Computed values

melt-quenched amorphous InGaZnO4 (quench rate 270 K/ps), Zn atom (bonded to 4 O; 3.15 Å from the defect) at interstitial H (charge +1; as a hydroxyl; nearest metals In at 2.7 Å, Zn at 2.8 Å, In at 2.8 Å, In at 3.1 Å and In at 3.1 Å) by HSE06 on r2SCAN geometries (remark: such values missed their lab check; a learned potential made the glass; includes a lasting rearrangement of the glass) => ⁶⁷Zn C_Q 16.9 MHz
pristine Cu(111), reaction Hf(NMe2)4 → C8H23HfN4* + H* (by C-H scission; Hf(NMe2)4 = tetrakis(dimethylamido)hafnium) at a full inhibitor layer of 2,2,6,6-tetramethyl-3,5-heptanedione (enol) (bound by Hthd → C11H19O2* + ½ H2; 1.3 per nm²), less one molecule per cell,, 1.48 nm² supercell by r2SCAN+rVV10 (remark: not checked against measurements) => E_TS − E(separated reactants) -0.98 eV, activation barrier from the adsorbed state 0.94 eV, ΔE_rxn (separated reactants → adsorbed products) -1.65 eV
amorphous HfO2 film surface with an areal OH density of 6.7/nm², reaction C2H5S* → C2H4 + S* + H* at a full inhibitor layer of ethanethiol (bound by EtSH + OH* → C2H5S* + H2O; 3.3 per nm²), 1.19 nm² supercell by transition-state theory on HSE06-D3(BJ)//r2SCAN+rVV10 (remark: r2SCAN+rVV10 missed its lab check on layers' densities and losses; one patch of a glass that a learned potential made; the reference surface relaxed to a lower form; with estimated vibrations) => log10 k_fwd (k_fwd in s⁻¹) at 250 °C -7.0
vapor-phase ligand metathesis of TaF5 with SiH2Cl2 giving TaHF4 and SiHCl2F by transition-state theory with Eckart tunneling on PBE0-D3(BJ)//ωB97X-D3(BJ) (remark: not checked against measurements) => log10 k_HPL at 100 °C (k in cm³/molecule/s) -23.7, log10 k_HPL at 200 °C (k in cm³/molecule/s) -21.8, log10 k_HPL at 300 °C (k in cm³/molecule/s) -20.6, log10 k_HPL at 400 °C (k in cm³/molecule/s) -19.7
C2H6 adsorbed on bare GaN(10-10), coverage 1.01 per nm², intact by ωB97M-V//r2SCAN+rVV10 (remark: not checked against measurements) => adsorption energy (negative if bound) -0.44 eV
bare Mo(110), MoO2Br2 adsorbed, 1.12 nm² cell by RPBE//r2SCAN+rVV10 (remark: not checked against measurements; the adsorbed molecule has a nearly broken bond) => molecular adsorption energy (negative if bound) -2.92 eV
diamond cubic Si (space group Fd-3m), S on Si's site next to interstitial Cl, net spin 0 μB at charge +1 and 1 μB at charge 0 by DD-r2SCAN (remark: it has rearranged away from the named sites; such values missed their lab check) => vertical optical transition energy for electron ionization at q = 0 0.71 eV, photon energy of vertical emission on hole capture at charge 0, if radiative 0.44 eV
amorphous Al2O3 film surface with an areal OH density of 7.2/nm², MoO2Cl2 adsorbed on a full inhibitor layer of 1-octanethiol (bound by OctSH + OH* → C8H17S* + H2O; 4.5 per nm²), supercell area 1.11 nm², p_gas = 10 Pa by transition-state theory on optB88-vdW//r2SCAN+rVV10 (remark: not checked against measurements; one patch of a glass that a learned potential made; the slab has a lower form; with estimated vibrations) => log10 of the equilibrium fractional coverage of the molecular (non-dissociated) precursor state at 400 °C, ignoring its reactions -9.5